DFT results

DFT (PBEsol) predicts that SnC7 (tin carbide) (space group P-43m) has a formation energy of 1.31 eV/atom. PET-OMat-S (machine-learned potential) predicts that the Nb-Mo-Pt compound Nb6Mo5Pt (space group Immm) has a formation energy of -0.18 eV/atom. HSE06 hybrid DFT predicts that Sb3Te2Se2 (space group C2/m) (remark: doubtful: it includes the strain energy of another functional's geometry) has a formation energy of -0.10 eV/atom. r2SCAN meta-GGA predicts that Sc6Sb3AsSe2 (space group C2/m) has a formation energy of -1.46 eV/atom. r2SCAN meta-GGA predicts that CdHg2SeO6 (space group P-1) has a formation energy of -0.78 eV/atom. DFT-LDA gives MgCdZnTe3 (magnesium cadmium zinc telluride) (space group Imm2) (remark: doubtful: it includes the strain energy of another functional's geometry) a formation energy of -0.43 eV/atom. r2SCAN+D3(BJ)-ATM predicts that SnAu2InBi (space group P3m1) has a formation energy of -0.02 eV/atom. DFT (PBEsol) gives Ba4Li3AgCu4As8 (space group I-42m) a formation energy of -0.69 eV/atom. Experiment gives Mg2Ga (P-62c) a formation enthalpy of -35.1 kJ/mol (referred to solid Mg and solid Ga). AM05 gives the Mg-Ga compound Mg2Ga (space group R32) (remark: doubtful: it includes the strain energy of another functional's geometry) a formation energy of -0.07 eV/atom. DFT (PBEsol) gives the Ba-La compound BaLa4 (space group I4/mmm) a formation energy of 0.06 eV/atom. HSE06 hybrid DFT gives the Mg-In-Sn compound MgIn6Sn2 (space group P-3m1) (remark: doubtful: it includes the strain energy of another functional's geometry) a formation energy of 0.03 eV/atom. AM05 gives TiMg2GeN4 (space group Pmn21) (remark: doubtful: it includes the strain energy of another functional's geometry) a formation energy of -1.01 eV/atom. DFT (PBEsol) predicts that the Zr-Pt-Ni compound Zr2PtNi (space group Pmn21) has a formation energy of -0.78 eV/atom. DFT (PBEsol) gives IrRb2O2F4 (space group C2/m) a formation energy of -1.82 eV/atom. MACE-MPA-0 (machine-learned potential) gives ZrSnO4 (space group I41md) a formation energy of -2.60 eV/atom. PET-OMat-S (machine-learned potential) gives the Y-Sc-Rh compound Y5Sc4Rh4 (space group I4/m) a formation energy of -0.59 eV/atom. DFT-LDA predicts that GaBP2 (space group P3m1) (remark: doubtful: it includes the strain energy of another functional's geometry) has a formation energy of -0.13 eV/atom. rev-vdW-DF2 gives a sheet of SrGe2I6 (space group C2/m) (1 layer) a formation energy of -1.02 eV/atom. DFT-LDA predicts that the Sc-Ni-Sn compound ScNiSn (space group Pnma) (remark: doubtful: it includes the strain energy of another functional's geometry) has a formation energy of -0.66 eV/atom. DFT (PBEsol) predicts that Rb2LiCoCl6 (rubidium lithium cobalt chloride) (space group P-3m1) has a formation energy of -1.50 eV/atom. DFT (PBEsol) predicts that La3SnSb2 (space group Immm) has a formation energy of -1.02 eV/atom. DFT (PBEsol) predicts that ordered BaCoSi0.75Ge0.25 (space group I4mm) has a formation energy of -0.47 eV/atom. r2SCAN meta-GGA gives NbKCsFrO4 (space group I-4) a formation energy of -2.34 eV/atom. r2SCAN+D3(BJ) gives γ-Ta2Ba4O9 (space group P63/m) (remark: doubtful: it includes the strain energy of another functional's geometry) a formation energy of -3.26 eV/atom. r2SCAN meta-GGA predicts that HgSn3SbP (space group P21/m) (remark: doubtful: it includes the strain energy of another functional's geometry) has a formation energy of 0.09 eV/atom. DFT (PBEsol) gives ordered PdSi2.5Ge0.5P2 (space group P1) a formation energy of -0.30 eV/atom. r2SCAN meta-GGA predicts that VRh2 (space group Pnma) has a formation energy of -0.42 eV/atom. TM gives the Sr-Ag-Al compound Sr2AgAl (space group P21/m) (remark: doubtful: it includes the strain energy of another functional's geometry) a formation energy of -0.11 eV/atom. r2SCAN meta-GGA predicts that the Hf-Mn-Fe compound Hf5MnFe4 (space group P4/mmm) has a formation energy of -0.10 eV/atom. HSE06 hybrid DFT predicts that GaTa4Se4S4 (space group F-43m) has a formation energy of -1.03 eV/atom. SCAN+rVV10 gives K4InBr2Cl3 (space group C2/m) (remark: doubtful: it includes the strain energy of another functional's geometry) a formation energy of -1.93 eV/atom. r2SCAN meta-GGA gives the Nb-Rh-Al compound NbRh4Al5 (space group P4/mmm) a formation energy of -1.01 eV/atom.